Computed values

PBEsol predicts that H transport along the Σ11 (113)/[11̄0] symmetric tilt grain boundary in face-centred cubic Rh (remark: the same calculation in r2SCAN missed its lab check) has an activation energy for diffusion along [11̄0] (including any defect formation energy) of 0.41 eV, an activation energy for diffusion along [332̄] (including any defect formation energy) of 0.52 eV, an activation energy difference relative to bulk diffusion, along the easiest direction of -0.08 eV and a ΔQ + E_seg for the direction of lowest activation energy, with ΔQ = Q_gb − Q_bulk of -0.26 eV.
r2SCAN+rVV10 predicts that a shorted capacitor of polar (Pca21) Hf0.5Zr0.5O2 (111) between Ag(111) electrodes (6 cation planes thick, ordered alloy, fcc Ag strained to fit the film, abrupt single-domain model, polarization counted from cubic fluorite) (remark: this method missed its lab check; the electrode is strained by up to 6.6%; an electrode reconstructed; includes any change in the interface's bonding) has an n-type SBH difference between polarization states (away from minus toward the electrode) of 0.68 eV, an n-type Schottky barrier shift for P away from the electrode relative to P toward it, rescaled to a thick ferroelectric layer of 0.97 eV and an effective screening length of 0.135 Å.
ωB97M-V//ωB97X-D3(BJ) gives the abstraction RuCl₂(CO)₃(g) + H(g) → RuCl(CO)₃(g) + HCl(g) (remark: this method missed its lab check on transition metals' reaction enthalpies) a Δ_rH(298 K) of -146.9 kJ mol⁻¹, a Δ_rG(100 °C, 1 bar) of -164.0 kJ mol⁻¹, a Δ_rG(200 °C, 1 bar) of -168.4 kJ mol⁻¹, a Δ_rG(300 °C, 1 bar) of -172.4 kJ mol⁻¹ and a Δ_rG(400 °C, 1 bar) of -176.3 kJ mol⁻¹.
RPBE//rev-vdW-DF2 predicts that the step AlBr(ad) + H(ad) → HBr(ad) + Al(ad) on the Mo (111) facet (remark: this method puts whole depositions too far uphill) has a reaction energy E_rxn, non-interacting separate adsorbates of 1.98 eV.
r2SCAN with HSE06 band edges predicts that a tantalum atom occupying a zirconium lattice site (TaZr) in rhombohedral PZT 50/50 (#160) (growth conditions chosen to minimise the dopant's formation energy, chemical potentials of -5.25 eV (Ta) and -6.26 eV (Zr) referenced to the elements) (remark: not checked against measurements) has a formation energy (charge +1, Fermi level at VBM) of -2.30 eV and an energy of defect formation with the Fermi level at the gap centre of -0.36 eV.
rev-vdW-DF2 gives the SiI₃* ⟶ SiI₂* + I* dissociation on the mixed Ru/Si-terminated (110) facet of RuSi (CsCl type) (remark: this method missed its lab check) an activation energy (E_a) relative to the adsorbed reactant state of 0.14 eV.
optB88-vdW//r2SCAN+rVV10 predicts that the reaction Mo(CO)6 → Mo(CO)5* + CO at a full inhibitor layer of pyridine (bound by pyridine → pyridine*; 0.9 per nm²) on a-Al₂O₃ with a surface OH coverage of 7.2 per nm² (slab cell with a surface area of 1.11 nm²) (remark: not checked against measurements; one patch of a glass that a learned potential made; the slab has a lower form) has an energy of the transition state with respect to the separated reactants of -0.03 eV, a barrier height measured from the adsorbed state of 1.00 eV, a reaction energy before product desorption, relative to the separated reactants of -0.59 eV and a ΔE, separated reactants → separated products of -0.21 eV.
r2SCAN+rVV10 gives a cobalt atom occupying a tin lattice site (CoSn) in alpha-stannous oxide a nearest-neighbour Co–O distance, charge state 0 of 1.98 Å and a displacement of Co from the lattice site in charge state 0 of 0.57 Å.
transition-state theory on HSE06-D3(BJ)//r2SCAN+rVV10 gives the reaction O-H* + Ru(tmm)(CO)3 → O-Ru(CO)3(tmm·H)* (Ru(tmm)(CO)3 = tricarbonyl(trimethylenemethane)ruthenium) at a full inhibitor layer of tris(dimethylamino)(methyl)silane (bound by SiMe(NMe2)3 + H* → SiC5H15N2* + C2H7N; 1.4 per nm²) on amorphous SiO2 with 4.1 OH per nm² (1.45 nm² cell, gas at 10 Pa) (remark: not checked against measurements; from a constrained structure, not a true saddle; one patch of a glass that a learned potential made; the slab has a lower form; with estimated vibrations) an Arrhenius E_a of the reaction from the adsorbed state at 250 °C of 1.53 eV, a common logarithm of the forward reaction rate coefficient (per second, from the adsorbed state) at 250 °C of -2.9, a log10(k_rev/s⁻¹) at 250 °C of 3.6 and a log10 of the site-normalized forward reaction rate in s⁻¹ at 250 °C, treating the reaction as irreversible of -10.6.
r²SCAN predicts that a niobium atom occupying a silicon lattice site (NbSi) in beta-silicon nitride (#176) (total magnetic moment 2 μB for q = -1 and 1 μB for q = -2) has a mass-weighted structural difference ΔQ = (Σ m_i ΔR_i²)^½ between charge states -1 and -2 of 2.21 amu^½ Å and a largest atomic displacement between the -1 and -2 charge states of 0.18 Å.
LAK on r2SCAN geometries gives an O atom (bonded to 4 In; 2.84 Å from the defect) at an O vacancy holding one H (charge +1; as H on metal; the missing O was bonded to 4 In; nearest metals In at 2.0 Å, In at 2.5 Å, In at 2.6 Å, In at 3.0 Å and In at 3.7 Å) in amorphous-phase In₂O₃ (remark: such values missed their lab check; a learned potential made the glass) a nuclear quadrupole coupling constant C_Q of ¹⁷O of 2.28 MHz.
harmonic transition-state theory on rev-vdW-DF2 gives the reaction AlCpI2* → AlCpI* + I* on Al/Co-terminated CoAl(110) (remark: this method missed its lab check on barriers; close to its periodic image, so may depend on the cell's size; the barrier may be far too high, as the path may not begin at the reactant's lowest pose; no saddle was found on the path) a base-10 logarithm of the per-site reverse rate constant in s⁻¹ at 300 °C and unit coverages of 9.0 and a log₁₀ of the surface reaction probability per collision from the gas phase at 300 °C of 0.0.